InAlO3 [Cm], +1.6% biaxial strain in the (010) plane / PBEsol / average volume per atom 11.4 A^3/atom
antifluorite Rb2S [Fm-3m], at 2 GPa / GW (G0W0 from PBE) / calculated band gap Eg 3.86 eV
Zr4S3Se4Te [Cm], on the lattice of Mo4S3Se4Te / r2SCAN+D3(BJ) / mean NN distance 2.553 Å / average Zr-site bond length (6 nearest neighbors) 2.610 Å
copper silver aluminum selenide CuAgAl₂Se₄ [I4̄], +2% biaxial strain in the (001) plane, other dimensions held / PBEsol / mean NN distance 2.461 Å / shortest bond length from Cu to its first coordination sphere 2.456 Å / longest Cu bond length in the first coordination shell 2.456 Å